DFT results

| Crystal | Case | Theory | Remark | Result |
|---|---|---|---|---|
| α-cristobalite SiO2(101) surface with 4.9 single silanol groups per nm² | band of the skeletal bend at C bonded to Mo and O (mixed with the skeletal bend at Mo bonded to five C and O; the 2nd highest in wavenumber of 4 such; 3 modes per cell) at the reacting site after the step Mo(CO)6 → Mo(CO)5* + CO, 1.6 nm² cell | GGA-PBEsol | not checked against measurements; the product may have lower forms; rough, from few k-points | IIR per cell (in-plane, x + y) 29 km/mol |
| the reaction AlI* → Al* + I* on Mo(110) | - | harmonic transition-state theory on r2SCAN+rVV10//rev-vdW-DF2 | the same calculation in rev-vdW-DF2 missed its lab check on barriers | log10 of the rate constant of the forward reaction in s⁻¹ at 200 °C 12.1; log10 of the rate constant of the forward reaction in s⁻¹ at 300 °C 12.1; log10 of the rate constant of the forward reaction in s⁻¹ at 400 °C 12.1; log10 of the reverse rate coefficient in s⁻¹ per surface site at 300 °C, for unit coverages of the reacting species 7.8; reactive sticking coefficient at 300 °C (log10) 0.0 |